At the r²SCAN level, IrRhSn4Sr2 (Amm2, orthorhombic) shows a density of states at the Fermi energy of 0.42 per eV per atom.

At the r²SCAN level, Cu2HfSn (P6_3/mmc, hexagonal) shows a real part ε1 of the complex permittivity for 633 nm light of 14 and an imaginary part of the relative permittivity at 633 nm of 24.

At the r2SCAN+rVV10 level, Bi3Na3Sr2Yb (Amm2, orthorhombic) shows a theoretical band gap with SOC of 0.00 eV.

At the HSE level, lithium scandium pyrophosphate (P2_1, monoclinic) shows a theoretical energy gap of 7.0 eV.

At the r2SCAN+rVV10 level, Br2F2Ta (Immm, orthorhombic) shows a bulk modulus B0 of 21 GPa.

At the r²SCAN level, Sc3Mg2Ag4 (P-3m1) shows a G of 26.7 GPa, a modulus of elasticity in tension of 71.3 GPa, a Poisson coefficient of 0.34, a calculated density of 5.79 g cm⁻³, a B of 72.8 GPa and a Ranganathan–Ostoja-Starzewski anisotropy index of 2.0.

According to r²SCAN, Sc4O (Pm-3m) has an interband ε2 at 3 eV of 7.9 and an interband ε2 at 5 eV of 4.3.

At the r²SCAN level, Ga4IrRh2Y (R-3m, rhombohedral) shows a 4s-projected electron count per Ga site in the occupied bands of 1.1, a centre of gravity of the occupied Ga 4s states with respect to the Fermi energy of -7.31 eV, a 4p-projected electron count per Ga site in the occupied bands of 2.1 and a centre of gravity of the occupied Ga 4p states with respect to the Fermi energy of -3.89 eV.

According to r2SCAN+rVV10 shifted to the HSE06 gap, Ba4I4Si (C2/m, monoclinic) has an index of refraction at 589 nm approximately perpendicular to the bc-plane of 1.96, a refractive index nb at 589 nm of 2.09 and an index of refraction at 589 nm for light polarized 5° from the c-axis of 2.18.

At the r2SCAN+rVV10 level, Cs2HoLuS4 (P-3m1) (remark: 4f levels left out) shows a hull distance of 1 meV per atom and a calculated density of 5.50 g cm⁻³.

At the r2SCAN shifted to the HSE06 gap level, Li2Mg2O11Si4 (P-1, triclinic) shows an absorption threshold for vertical transitions at α = 1 μm⁻¹ of 7.38 eV, a theoretical E_onset − Eg of 0.42 eV, an absorption threshold for vertical transitions at α = 10 μm⁻¹ of 8.38 eV, a direct optical absorption coefficient α at λ = 589 nm of 0.00 per μm and a η_max of an ideal 0.5 μm thick solar cell (direct transitions only) of 0.0 %.

According to r²SCAN, O6PdPoRb2 (P-3m1, trigonal) has an electron band mass of 1.90 m0.